DFT results

gas-phase dissociation GaMe2(SMe) → GaMe(SMe) + CH3 by PBE0-D3(BJ)//ωB97X-D3(BJ) (remark: not checked against measurements) -> bond dissociation energy (BDE) at 0 K 3.07 eV
La-doped polar orthorhombic Hf0.5Zr0.5O2 (Pca2₁) with La on 6.25% of cation sites and charge-compensating vacancies on 1.56% of O sites, (001) film, in-plane biaxial strain 0%, a single quasi-random Hf15Zr15La2O63 configuration by PBEsol (remark: not checked against measurements) -> one third of the trace of the static dielectric tensor at fixed strain 25.2, static relative permittivity εr along the film normal at constant strain 26.5, average high-frequency dielectric constant ε∞ 5.29, static dielectric tensor component ε11 at fixed strain, with 1 along the long axis a 22.2, static dielectric constant along b at fixed strain 26.8, εc at fixed strain (static, polar axis) 26.5
α-Al2O3 [R-3c], Ga on Al's site, neutral by r2SCAN -> Ga self-force constant along the softest principal axis 18.7 eV/Å², intermediate principal on-site spring constant k_mid of gallium 24.0 eV/Å², on-site spring constant k_max of gallium in the direction of greatest stiffness 24.0 eV/Å²
a-WO3 with 4.1 OH/nm² (W native oxide model), MoO2Cl2 adsorbed on a full inhibitor layer of butanethiol (bound by BuSH + OH* → C4H9S* + H2O; 4.1 per nm²), at a gas pressure of 10 Pa, in a 1.46 nm² simulation cell by transition-state theory on rev-vdW-DF2//r2SCAN+rVV10 (remark: not checked against measurements; one patch of a glass that a learned potential made; with estimated vibrations) -> log10 of the equilibrium fractional coverage by the intact molecule at 400 °C, ignoring reactions -9.4
Si [Fd-3m], recoiling Si atom, bonded to 4 Si, 144-atom cell at 0 K, kicked along [-0.04 -0.73 1], 35° from pointing at a bonded neighbour, on a line that passes 0.6 Å from the Si atom 3.8 Å ahead, one trajectory after a recoil of 27.1 eV by r2SCAN molecular dynamics -> displacement of the primary knock-on atom from its lattice site at 3.32 fs 0.45 angstrom, displacement of the primary knock-on atom from its lattice site at 5.03 fs 0.67 angstrom, displacement of the primary knock-on atom from its lattice site at 7.76 fs 1.00 angstrom, displacement of the primary knock-on atom from its lattice site at 10.77 fs 1.33 angstrom, displacement of the primary knock-on atom from its lattice site at 16.13 fs 1.86 angstrom, displacement of the primary knock-on atom from its lattice site at 24.42 fs 2.57 angstrom
a-In-Ga-O (cation ratio In:Ga = 1:1), O atom (bonded to 1 In and 2 Ga; 3.51 Å from the defect) at an O vacancy (charge 0; the missing O was bonded to 2 In and 1 Ga; nearest metals Ga at 1.7 Å, In at 1.9 Å, In at 2.0 Å, Ga at 3.7 Å and In at 3.7 Å) by r2SCAN (remark: not checked against measurements; a learned potential made the glass; the structure isn't a minimum in HSE06; with the core hole its sign may differ) -> O 1s binding energy shift in the initial-state approximation, relative to the O mean in the pristine film 0.00 eV, O 1s binding energy shift without final-state effects, relative to the same atom in the absence of the defect -0.01 eV
cubic Laves phase Al2La by r2SCAN -> a-axis length 8.1341 angstrom; vs experiment: a = 8.13 Å (MgCu2 type)
the gas-phase dissociative ionization e⁻ + AlCpH2 → AlH2⁺ + Cp + 2 e⁻ by PBE0-D3(BJ)//ωB97X-D3(BJ) (remark: not checked against measurements) -> thermodynamic threshold (T = 0 K) 10.55 eV
HBr-covered InP(110) (2.0 HBr/nm², initially bare), surface unit cell of 1.47 nm² by rev-vdW-DF2//r2SCAN+rVV10 (remark: r2SCAN+rVV10 missed its lab check on level shifts) -> E_vac(modified) − E_vac(unmodified), each relative to the potential deep in the slab 0.70 eV
S at the Σ11 STGB (boundary plane (113), tilt axis [1-10]) in fcc Cu, replacing Cu, 4.72 solute atoms per nm² by r2SCAN -> minimum S–Cu separation 2.37 angstrom, net atomic charge of the S solute from Bader analysis -0.73 e, dilation normal to the GB plane relative to the clean GB 0.05 angstrom
single F atom inserted into amorphous W2N, in one cell, at the highest saddle of the easiest endless path, with nearby atoms W 2.07, N 2.24, N 2.27, N 2.35, W 2.49 Å away, without zero-point energy by RPBE on rescaled r2SCAN geometries (remark: not checked against measurements; for H in metallic glasses such barriers are mostly above the measured ones; a learned potential made the glass) -> activation energy for permeation per atom relative to F2 gas 0.40 eV
a single Cu adatom on W(110) with Zn in a quarter of its top layer by transition-state theory on PBEsol with r2SCAN+rVV10's prefactor (remark: not checked against measurements; the added element's arrangement is assumed) -> k_hop per path along the easiest direction (T = 25 °C) 5200 s⁻¹, k_hop per path along the easiest direction (T = 100 °C) 260000 s⁻¹, k_hop per path along the easiest direction (T = 250 °C) 2.2e+07 s⁻¹, k_hop per path along the easiest direction (T = 400 °C) 2.7e+08 s⁻¹
amorphous InGaZnO4 (cooled at 3 K/ps), Zn atom (bonded to 4 O; 2.42 Å from the defect) at interstitial H (charge +1; as a hydroxyl; nearest metals Zn at 2.4 Å, Zn at 2.5 Å, In at 2.6 Å, In at 2.8 Å and Ga at 3.3 Å) by HSE06 on r2SCAN geometries (remark: such values missed their lab check; a learned potential made the glass) -> C_Q(⁶⁷Zn) 22.8 MHz
gaseous SeO2F2, name: difluorodioxoselenium by ωB97M-V//ωB97X-D3(BJ) (remark: not checked against measurements) -> vertical ionization potential 13.21 eV, adiabatic ionization potential 12.63 eV, electron affinity at the fixed neutral geometry 0.86 eV, negative-ion vertical detachment energy 5.01 eV
the reaction CH3Br* → CH3* + Br* on Al/Sc-terminated Al3Sc(111) by rev-vdW-DF2 (remark: not checked against measurements) -> ΔEr (each adsorbed species calculated separately) -1.68 eV
SiHCH3(ads) → SiCH3(ads) + H(ads) on Ni-terminated δ-Ni2Si(100) (axes b < a < c) by harmonic transition-state theory on rev-vdW-DF2 (remark: this method missed its lab check on barriers) -> log₁₀ of the forward rate constant kf (s⁻¹) at 200 °C 10.7, log₁₀ of the forward rate constant kf (s⁻¹) at 300 °C 11.2, log₁₀ of the forward rate constant kf (s⁻¹) at 400 °C 11.6, log10 of the site-normalized backward rate constant in s⁻¹ at unit coverages, 300 °C 11.5
SiClBr + H⁺ + 2e⁻ channel in the electron ionization of gas-phase SiHClBr by CCSD(T)//ωB97X-D3(BJ) (remark: not checked against measurements) -> thermodynamic threshold (T = 0 K) 15.60 eV
single interstitial Mn atom in a-SiO2, net charge +2, mean of per-cell minimum-energy sites by r2SCAN (remark: a learned potential made the glass) -> Bader charge of Mn 1.57 e, N↑ − N↓ 5 μ_B
clean TiN(100) vs. a-SiO2 with 4.1 OH/nm², initial uptake of MoOCl4 after the inhibitor butanethiol (100 Pa; a full layer wherever it stays), gas-phase precursor at a pressure of 10 Pa by transition-state theory on rev-vdW-DF2//r2SCAN+rVV10 (no better than guessing on published processes) (remark: this method missed its lab check on sticking probabilities; first steps on ideal surfaces, not a film's selectivity; one patch of a glass that a learned potential made; the limits are for a further step that takes 1 s or no time; the slab has a lower form; this approach missed its lab check on selectivity; uptake on TiN(100) is rough) -> lower bound on log10 of the TiN(100):SiO2 uptake-rate ratio at 250 °C -22.4, lower bound on log10 of the TiN(100):SiO2 uptake-rate ratio at 400 °C -20.3, lower bound on log10 of the TiN(100):SiO2 uptake-rate ratio at 550 °C -19.1, upper bound of the log10 uptake-rate ratio of TiN(100) to SiO2 at 250 °C -16.8, upper bound of the log10 uptake-rate ratio of TiN(100) to SiO2 at 400 °C -13.3, upper bound of the log10 uptake-rate ratio of TiN(100) to SiO2 at 550 °C -11.0
first transition state in the aqueous cleavage of the Hf-O bond of Hf(OH)3-OTi(OH)3 (a cluster model of doped or mixed HfO2) by HF, 3 further explicit waters, etchant at 1 mol/L, a path on which the metal first binds the new group; at this point: Hf-F forms by B3LYP-D4/C-PCM -> Hf–O distance to the leaving group 2.082 angstrom, magnitude of the imaginary frequency ν‡ 120 cm-1, length of the partially formed Hf-F bond 2.810 angstrom, angle between the forming bond and the leaving-group bond 80 degrees
the reaction MoO* → Mo* + O* on Mo(110) precovered with 7.1 C per nm², 1.12 nm² cell by harmonic transition-state theory on optB88-vdW//rev-vdW-DF2 (remark: the same calculation in rev-vdW-DF2 missed its lab check on clean surfaces' barriers; the surface itself rearranges; the layer rearranges into a higher form than its reference, and a lower one may exist; the layer has a lower arrangement that the search missed; the search may have missed a lower arrangement of the layer; may include a further rebuilding of the surface; only an estimate, as no saddle converged) -> log₁₀ of the forward rate constant kf (s⁻¹) at 200 °C 3.4, log₁₀ of the forward rate constant kf (s⁻¹) at 300 °C 5.1, log₁₀ of the forward rate constant kf (s⁻¹) at 400 °C 6.3
gas-phase dissociation Rh(hfac)(CO) → Rh(hfac) + CO, hfac: hexafluoroacetylacetonato by B2GP-PLYP-D3(BJ)//ωB97X-D3(BJ) (remark: not checked against measurements; a ground state's spin is unsure) -> bond dissociation energy (BDE) at 0 K 2.24 eV
EI fragmentation ZrF2(OH) + e⁻ → [OH]⁺ + ZrF2 + 2e⁻ (gas phase) by PBE0-D3(BJ)//ωB97X-D3(BJ) (remark: not checked against measurements; a ground state's spin is unsure) -> thermodynamic threshold (T = 0 K) 18.55 eV
product complex of the gas-phase reaction Al(CH3CH(CH3)O)(CH3)2 + SiH(OSiH3)3 → AlH(CH3CH(CH3)O)(CH3) + Si(CH3)(OSiH3)3, singlet; second reactant: a molecular model of a hydride; surface modeled: silica by ωB97X-D3(BJ) -> entropy change from the isolated reactants at 298 K and 1 bar -232.0 J/(mol K), bond length d_Al–O of the additional bond between the two reacting species 1.87 angstrom, MBO of the extra Al–O bond between the two reactants 0.59, bond length d_O–Si of the additional bond between the two reacting species 1.94 angstrom, MBO of the extra O–Si bond between the two reactants 0.55, Hirshfeld charge of the first reactant fragment 0.17 e
a-In-Ga-O (cation ratio In:Ga = 1:5), O atom (bonded to 3 Ga; 2.43 Å from the defect) at an O vacancy holding one H (charge -1; as H on metal; the missing O was bonded to 3 Ga; nearest metals Ga at 1.6 Å, In at 1.8 Å, Ga at 2.1 Å, Ga at 3.1 Å and Ga at 3.4 Å) by r2SCAN (remark: not checked against measurements; a learned potential made the glass; metals trap two of the electrons, and in HSE06 such forms are almost never as stable as charge +1; without the cell's charged background, about 0.2 eV higher per unit of positive charge; with the core hole its sign may differ) -> O 1s binding energy shift in the initial-state approximation, relative to the O mean in the pristine film 1.20 eV, O 1s binding energy shift without final-state effects, relative to the same atom in the absence of the defect 0.45 eV
aqueous cleavage of the Ga-O bond of Ga(OH)2(H2O)-OZn(OH)(H2O)2 (a cluster model of an oxide of In, Ga, Zn or Sn, such as IGZO or ITO) by HF2⁻, microsolvated by 3 extra waters, 1 mol/L etchant, metal binds the entering ligand first by r2SCAN-D4/SMD//B3LYP-D4 (remark: this method missed its lab check; includes the metal's uptake of water; the metal may hold too few waters; forms with a further bridge, which can be much lower, were left out) -> G_rel of the reactant complex (RC) at 25 °C, with the infinitely separated reactants set to zero -31.1 kJ/mol, ΔG‡(TS1) vs. separated reactants (Ga–F formation, 25 °C) -15.5 kJ/mol, G_rel of the intermediate after coordination of a new non-water ligand to the metal and before bond cleavage (25 °C, reference: separated reactants) -25.9 kJ/mol, free energy of the second transition state (Ga–O bond breaking) relative to the isolated reactants at 25 °C -6.0 kJ/mol, relative free energy of the product complex (PC) at 25 °C, with the sum of the isolated reactants set to zero -20.3 kJ/mol
EI fragmentation MoBr2(CO)3 + e⁻ → [CO]⁺ + MoBr2(CO)2 + 2e⁻ (gas phase) by PBE0-D3(BJ)//ωB97X-D3(BJ) (remark: not checked against measurements; a ground state's spin is unsure) -> thermodynamic threshold (T = 0 K) 15.08 eV
complexation equilibrium [ReO3Cl(H2O)2] + H⁺ + Cl⁻ ⇌ [ReO2Cl2(OH)(H2O)] + H2O in aqueous medium by DLPNO-CCSD(T)/CBS//B3LYP-D4 plus ωB97M-V/SMD solvation with no outer waters and a literature proton hydration energy (remark: not checked against measurements, and ωB97M-V/SMD's mean absolute error on binding constants is 8.1 log units) -> log10(Keq) at T = 25 °C -4.6
an isolated pair of neutral Rb and Pb atoms, lowest electronic state found, relative to the separate atoms by scalar-relativistic r2SCAN (remark: not checked against measurements) -> pair potential V(r) at r = 0.35 Å 10322.7 eV, pair potential V(r) at r = 0.4 Å 7130.4 eV, pair potential V(r) at r = 0.45 Å 5016.5 eV, pair potential V(r) at r = 0.5 Å 3580.6 eV, pair potential V(r) at r = 0.6 Å 1959.4 eV, pair potential V(r) at r = 0.7 Å 1156.2 eV
amorphous TiO2 with 4.1 OH per nm², reaction [C2H5O]* + Hf(NMe2)4 → NMe2* + [C2H5O]Hf(NMe2)3 (Hf(NMe2)4 = tetrakis(dimethylamido)hafnium) at a full inhibitor layer of ethanol (bound by EtOH + OH* → C2H5O* + H2O; 4.1 per nm²), 1.46 nm² cell by HSE06-D3(BJ)//r2SCAN+rVV10 (remark: not checked against measurements; one patch of a glass that a learned potential made) -> reaction energy including product desorption, relative to the separated reactants -0.10 eV
proton bound to O at the 180° domain wall on (11-20) in R3c LiNbO3, Y wall, q = +1, defect at rhombohedral fractional coordinates (0.625, 0.875, 0.25) of the non-polar parent, wall area per defect 82 Å² by r2SCAN on r2SCAN+rVV10 geometries (remark: not checked against measurements) -> ΔE‡ for motion of the undefected domain wall, same area of wall 0.214 eV
gaseous Ir(CO)(PH3), name: carbonyl(phosphine)iridium by ωB97M-V without VV10//ωB97X-D3(BJ) (remark: not checked against measurements) -> isotropic static electronic polarizability 13.4 Å^3